## gamma-AgMgSb
r2SCAN+SOC results
E_f: -0.27 eV atom⁻¹

## ordered In0.5Al0.5S in P-1
SCAN+rVV10 results
harmonic mean of the directional hole effective masses: 0.535 m₀

## Zr3Cu4Si2 in P-62m, on the lattice of Zr3Cu4Ge2
r2SCAN+D3(BJ) results
near-Fermi-level density of states (DOS, window half-width ≈ 0.2 eV): 0.359 states/eV per atom

## BaBeHSb in P3m1
PET-OMat-S (machine-learned potential) results
stiffness matrix element C44: 37.79 GPa
Poisson's ratio (Voigt–Reuss–Hill average): 0.195
polycrystalline longitudinal elastic wave velocity v_l: 4.185 km/s
speed of sound (shear waves, polycrystal): 2.576 km/s
θ_D^el: 304.1 K

## CN3RuTi3 in R3m
optPBE-vdW results
remark: doubtful: it includes the strain energy of another functional's geometry
E_f: -1.17 eV atom⁻¹

## FeIn2Zr6 in P-62m
SevenNet-l3i5 (machine-learned potential) results
stiffness matrix element C44: 29.33 GPa
Poisson's ratio (Voigt–Reuss–Hill average): 0.382
polycrystalline longitudinal elastic wave velocity v_l: 4.446 km/s
speed of sound (shear waves, polycrystal): 1.940 km/s
θ_D^el: 234.0 K

## BRh6Zr2 in Fm-3m
vdW-DF3-opt1 results
near-Fermi-level density of states (DOS, window half-width ≈ 0.2 eV): 0.660 states/eV per atom

## Al4Fe4GaZn3 in Imm2
hybrid DFT (HSE06) results
remark: doubtful: it includes the strain energy of another functional's geometry
E_f: 0.29 eV atom⁻¹

## Pb3S2Te in P-3m1
PET-OMAD-S (machine-learned potential) results
E_f: -0.48 eV atom⁻¹

## V4GaGeC2 in P-6m2
rSCAN results
theoretical band gap E_g: 0.00 eV

## Ge3O2Se4 in P1
hybrid DFT (HSE06) results
theoretical band gap E_g: 2.23 eV

## BaBi2Mn2 in I4/mmm
PBEsol+SOC results
remark: doubtful: the gap is so narrow that the bands may be crossed or inverted
theoretical direct gap E_g,dir: 0.263 eV

## Mg5Zn2O7 in I4/mmm, at 5 GPa
PET-MAD-S 1.6+D3(BJ) (machine-learned potential) results
atomic volume: 9.0 Å³/atom

## Br4InNa2Tl in P2/m, -1.5% uniaxial strain along [100]
DFT-PBEsol results
strain-induced change in total energy: 0.320 meV atom⁻¹
uniaxial stress (tension positive): -0.223 GPa

## CuCd2GaTe4 in I-4
PET-MAD-S 1.6 (machine-learned potential) results
stiffness matrix element C44: 25.31 GPa
Poisson's ratio (Voigt–Reuss–Hill average): 0.324
polycrystalline longitudinal elastic wave velocity v_l: 3.426 km/s
speed of sound (shear waves, polycrystal): 1.750 km/s
θ_D^el: 185.7 K

## CoIrW in Imm2
DFT-PBEsol results
near-Fermi-level density of states (DOS, window half-width ≈ 0.2 eV): 1.055 states/eV per atom
mean Fermi velocity ⟨v_F⟩: 3.164 10⁵ m/s
degree of spin polarisation around E_F: -25.53 %
Hill-averaged shear modulus G_H: 149.2 GPa
isotropic Young's modulus in the Voigt–Reuss–Hill (VRH) scheme: 387.3 GPa
maximum spin magnetic moment on a single atom: 0.784 Bohr magnetons